Formula, Space group, Case, Method, Result
InZnPS, R3m, at the lattice parameters of ZnGaPS, r²SCAN, calculated Eg (direct) 1.420 eV
Y2IrSi, Amm2, +1% uniaxial strain along [001], HISS, calculated band gap 0.00 eV
InGa2AlSb4, Amm2, -3% biaxial strain in the (100) plane, MACE-MPA-0 (machine-learned potential), volume 30.2 A^3/atom
Pb2CdS3, Immm, +0.8% equibiaxial strain in (001), HSE, calculated Eg (direct) 1.768 eV